DFT results

| Crystal | Space group | System | Functional | Remark | Result |
|---|---|---|---|---|---|
| InGaZnO4 in the amorphous phase | - | In atom (neighbours O at 2.08, 2.10, 2.12, 2.18 and 2.29 Å; nearest metal Ga at 3.12 Å), defect-free, quenched sample 1 | r²SCAN | not checked against measurements; a learned potential made the glass | initial-state In 1s core-level shift (CLS) from the mean In binding energy in the defect-free film -0.23 eV |
| amorphous In-Zn oxide (In:Zn = 1:3) | - | O atom (bonded to 3 In and 2 Zn; to 2 In and 2 Zn without the defect; 2.74 Å from the defect) at an O vacancy holding one H (charge +1; as H on metal; the missing O was bonded to 1 In and 3 Zn; nearest metals Zn at 1.7 Å, In at 2.1 Å, Zn at 2.2 Å, Zn at 2.5 Å and Zn at 3.1 Å) | HSE06 on r2SCAN geometries | such values missed their lab check; a learned potential made the glass | ¹⁷O quadrupolar coupling constant C_Q -2.68 MHz |
| CuAu-I ordered InGaAs2 | P-4m2 | interstitial H next to interstitial H, an ordered alloy, in its lowest form at each charge | r²SCAN | not checked against measurements | V_rel (q = 0) 6.3 Å^3; slope of the defect formation energy versus biaxial strain in the (001) plane (tensile positive) for charge state 0 -23 meV/%; dE_f/dε for uniaxial stress along tetragonal [100], tension positive, charge state 0 -11 meV/% |
| elementary step AlH2Br* + * → AlH2* + Br* on Al3Ti(110) with Al termination | - | - | optB88-vdW//rev-vdW-DF2 | the same calculation in rev-vdW-DF2 missed its lab check; the top lies below the separated reactants or products | activation barrier relative to the adsorbed reactant 0.21 eV; transition-state energy relative to the gas-phase reactant -1.69 eV |
| gaseous MoCpF2 | - | name: (cyclopentadienyl)difluoromolybdenum | ωB97M-V//ωB97X-D3(BJ) | not checked against measurements; a ground state's spin is unsure | vertical ionization energy 7.75 eV; adiabatic ionization energy (AIE) 7.09 eV; EA_v 1.09 eV; adiabatic EA 1.33 eV |
| decomposition SiFN(CH3)2* → SiN(CH3)2* + F* over Ni-terminated δ-Ni2Si(100), indexed with b < a < c | - | - | optB88-vdW//rev-vdW-DF2 | not checked against measurements | reaction energy with each species adsorbed separately 0.84 eV |
| Al-doped Ge (Fd-3m, 6.8×10²⁰ cm⁻³, 1.56 at.% substitutional Al) | - | periodic array of neutral dopants, at the undoped r2SCAN lattice, no spin-orbit coupling, conduction band edge taken at L | LAK on r2SCAN geometries | not checked against measurements | Fermi level depth below the valence band maximum (undoped host, rigid-band approximation, same hole concentration) 0.322 eV; rigid-band density of states at the Fermi level of the undoped host at the same hole concentration 3.5e+21 per eV per cm³ |
| the gas-phase ion-pair formation e⁻ + GeCl2(NMe2)2 → GeCl2(NMe2)⁻ + NMe2⁺ + e⁻ | - | - | r2SCAN-D4//ωB97X-D3(BJ) | not checked against measurements; a ground state's spin is unsure; the ion is taken intact, though it has a lower isomer | thermochemical threshold E_th(0 K) 8.37 eV |